chalcopyrite AgGaS<sub>2</sub> by GGA-PBE => ΔE<sub>f</sub> -0.52 eV/atom; vs experiment: formation enthalpy = -302.8 kJ/mol, or -0.7846 eV/atom (298 K, EMF)
AlN, (001) surface slab, about 10 Å thick, with Sc for the outermost Al by GGA-PBEsol => EA 2.20 eV